When the reaction O-H* + SnMe4 → O-SnMe3* + CH4 (first ligand exchange) on (101) surface of α-cristobalite SiO2 with 4.9 Q³ silanols per nm² (1.63 nm² supercell) is calculated with RPBE//r2SCAN+rVV10 (remark: r2SCAN+rVV10 missed its lab check on barriers), the ΔE‡ relative to the adsorbed reactants is 1.34 eV, the TS energy relative to isolated reactants is 1.60 eV, the reverse barrier from the adsorbed products is 2.15 eV and the effective activation barrier E_eff (maximum height of any state above any preceding state, desorption included) is 1.60 eV. When the etch step (*N)2SiF2 + HF(g) + HF(g) → (*N)SiF3 + *NH + HF(g) (HF breaking the Si-N back bond, with a second HF as the proton's relay; once the site has reacted with 1 HF) on β-Si3N4(10-10) surface with 4.5 NH2 groups and 4.5 NH groups per nm² (1.32 nm² surface cell) is calculated with rev-vdW-DF2//r2SCAN+rVV10 (remark: r2SCAN+rVV10 missed its lab check on barriers; a higher saddle may lie on the way; a proton is already shared or passed in the adsorbed state), the reaction barrier measured from the adsorbed initial state is 2.02 eV. When the etch step (*Ge)2GeI2 + I2(g) → (*Ge)GeI3 + *GeI (I2 breaking the Ge-Ge back bond; once the site has reacted with 1 HI) on Ge(111), with one H on each top Ge atom (1.25 nm² cell) is calculated with rev-vdW-DF2//r2SCAN+rVV10 (remark: r2SCAN+rVV10 missed its lab check on barriers; a lower path may exist; other bonds change too), the reaction barrier with respect to the adsorbed reactant is 1.19 eV, the transition state energy with respect to the separated reactants is 0.56 eV and the overall barrier height, max(Ej − Ei) for state j after state i is 1.19 eV.